HSEsol+SOC predicts that MgY2 in P4/mmm, #123 has a calculated band gap Eg of 0.00 eV.